With r2SCAN+rVV10, we obtain for a gain peak (mostly the scissor of BH2 bonded to Ge and Si) in the infrared difference spectrum (after less before, reacting groups only, field normal to the surface, 20 cm-1 line width) of the step BH3(g) → BH2* + H* (at the two atoms of one dimer (bare Si and bare Ge)) on Si(001)-2×1 with adsorbed H on all spectator sites (in-plane cell area of 2.4 nm²) (remark: not checked against measurements; this method's intensities are noisy on Si and Ge, and weak ones by twofold or more; the product may have lower forms) a height-matched single-line IR intensity gained per simulation cell of 8.8 km/mol.